Q: What does PBEsol give for a neutral Co-on-Fe antisite (CoFe) in intermetallic MnFeCo3Ni3 in #166 (32 atoms/cell)?
A: The density of states within about 0.4 eV of the Fermi level is 1.122 states/eV per atom, the spin polarisation near the Fermi level is -29.13 %, the net spin moment of the cell is 47.7 μB and the largest spin moment on one atom is 2.795 μB.

Task: estimate the revTPSS result for Ag3SbO4 in #218.
Answer: density of states within about 0.4 eV of the Fermi level 0.404 states/eV per atom

Task: estimate the PBEsol result for Zr2V2GeSi in P4mm.
Answer: density of states within about 0.4 eV of the Fermi level 0.518 states/eV per atom

Q: What does PW91 give for hcp Ru in #194?
A: The density of states within about 0.4 eV of the Fermi level is 0.825 states/eV per atom.

Task: estimate the r2SCAN result for GaAlNAs in P3m1.
Answer: density of states within about 0.4 eV of the Fermi level 0.085 states/eV per atom

Task: estimate the PBE result for YPd3N2I2 in #9.
Answer: density of states within about 0.4 eV of the Fermi level 0.400 states/eV per atom

Q: What does PBE+D3 give for the strontium copper phosphide SrCuP in #194?
A: The density of states within about 0.4 eV of the Fermi level is 0.140 states/eV per atom.

Q: What does r2SCAN give for a neutral vacant N site (VN) in WC-type NbN (36 atoms/cell)?
A: The density of states within about 0.4 eV of the Fermi level is 0.223 states/eV per atom.

Task: estimate the revPBE result for TaNb3 in Fm-3m.
Answer: density of states within about 0.4 eV of the Fermi level 1.384 states/eV per atom

Task: estimate the r2SCAN result for a neutral H interstitial (H(i)) in strontium zinc antimonide SrZn2Sb2 in #164 (30 atoms/cell).
Answer: density of states within about 0.4 eV of the Fermi level 0.096 states/eV per atom

Q: What does PBE+rVV10L give for the manganese aluminum lead germanide Mn2Al2PbGe in #99?
A: The density of states within about 0.4 eV of the Fermi level is 0.545 states/eV per atom, the spin polarisation near the Fermi level is -44.65 % and the largest spin moment on one atom is 1.745 μB.

Task: estimate the PBEsol result for the yttrium iron cobalt boride Y2FeCo3B4 in #21.
Answer: density of states within about 0.4 eV of the Fermi level 0.436 states/eV per atom and energy of mixing from YCo2B2 and YFe2B2 in the I4/mmm structure -6.246 meV/atom

Task: estimate the PBE result for the zirconium ruthenium phosphide ZrRuP in #157.
Answer: density of states within about 0.4 eV of the Fermi level 0.532 states/eV per atom

Task: estimate the PBE result for a neutral Si-on-Ti antisite (SiTi) in lutetium titanium silicide LuTiSi in #129 (24 atoms/cell).
Answer: density of states within about 0.4 eV of the Fermi level 0.856 states/eV per atom

Q: What does r2SCAN give for a Te atom occupying a P lattice site (TeP) (next to 1 Mo, 4 Ta and 1 W) in ordered TaW0.5Mo0.5P2 in #38 (1 in every 12 substituted)?
A: The density of states within about 0.4 eV of the Fermi level is 0.326 states/eV per atom.

Q: What does LDA give for the neutral Ti self-interstitial (Ti(i)) in titanium zinc tin nitride Ti4ZnSnN2 in #187 (32 atoms/cell)?
A: The density of states within about 0.4 eV of the Fermi level is 0.595 states/eV per atom.

Q: What does PBEsol give for LuYB8 in Pmc21?
A: The density of states within about 0.4 eV of the Fermi level is 0.108 states/eV per atom.

Q: What does WC give for a Te atom occupying a P lattice site (TeP) (9-fold site) in lithium cobalt phosphide LiCo6P4 in #187 (dopant: Te, 25%)?
A: The density of states within about 0.4 eV of the Fermi level is 0.640 states/eV per atom.

Q: What does PBEsol give for Si8Ge3C5 in #119?
A: The density of states within about 0.4 eV of the Fermi level is 0.168 states/eV per atom.

Q: What does PBEsol give for a neutral vacant As site (VAs) in InAl3N3As in #156 (biaxially strained by +3% in the (0001) plane (ordered-cell indices), supercell of 32 atoms)?
A: The density of states within about 0.4 eV of the Fermi level is 0.134 states/eV per atom.

Q: What does PBEsol give for a Cd atom occupying an Au lattice site (CdAu) (site 3 of 3) in intermetallic Cu4InAu3Sn4 in #99 (1 in every 6 substituted)?
A: The density of states within about 0.4 eV of the Fermi level is 0.335 states/eV per atom.

Q: What does rVV10+SOC give for a F atom occupying a N lattice site (FN) (next to 6 Nb) in ordered Ta0.5Nb0.5N in #187 (dopant: F, 6.25%)?
A: The density of states within about 0.4 eV of the Fermi level is 0.208 states/eV per atom.

Q: What does r2SCAN give for a Zr atom occupying a Gd lattice site (ZrGd) in gadolinium oxide GdO in #216 (1 in every 16 substituted)?
A: The density of states within about 0.4 eV of the Fermi level is 0.245 states/eV per atom, the spin polarisation near the Fermi level is -14.02 %, the net spin moment of the cell is 120 μB and the largest spin moment on one atom is 7.002 μB.

Task: estimate the revTPSS result for PdPtNi2Ge2Si2 in #6.
Answer: density of states within about 0.4 eV of the Fermi level 0.287 states/eV per atom